Calculated properties

Formula	Symmetry	Theory	Modulus of rigidity [GPa]	Young's modulus [GPa]	observed
chalcopyrite zinc germanium diphosphide	-	r2SCAN	55	136	-
VGe	P2_13	r2SCAN	79	204	-
Heusler InTiPd2	-	r2SCAN	32	90	-
Zn3Co2Hf3	P-62m	r2SCAN	44	120	-
θ-aluminum(III) oxide	-	r2SCAN	113	287	Al2O3 (phase not stated): shear modulus 150 GPa (298 K), Young's modulus 370 GPa (ceramic, 96% purity)
Ga4CdAs4S	R3m	r2SCAN+rVV10	40	100	-
Ga2GeO5	Pnnm	r2SCAN	63	163	-
InY3O6	Ia-3	r2SCAN	60	159	-
Cs3Rb(SeO3)2	P-3m1	r2SCAN+rVV10	10	27	-
Bi2Pt2Sr	P2_1/m	r2SCAN+rVV10	18	51	-
Sn6PdSr2	Cmce	r2SCAN	28	72	-
ZnNa6Br8	Fm-3m	r2SCAN+rVV10	13	33	-